Within r2SCAN+rVV10, the reaction HfCl4 → HfCl3* + Cl* on clean Ir(111) (1.02 nm² cell) is found to have a Bader charge of the reacting Ir atom at the transition state of 0.06 e, a Bader charge of the reacting Hf atom at the transition state of 2.24 e and a Bader charge of the reacting Cl atom at the transition state of -0.42 e.